crystal & system & method & remark & segregation energy relative to a substitutional site in bulk TiSi2 (negative = favorable segregation) [eV] \\
\hline
B replacing Si at the (113) twin boundary in C54-phase TiSi2 & replacing Si at 0.6 Å from the GB plane, one solute per 0.72 nm² of boundary, axes chosen so that a < b < c & DFT (r2SCAN) & not checked against measurements; the solute relaxes over 1 Å off that site & -1.33 \\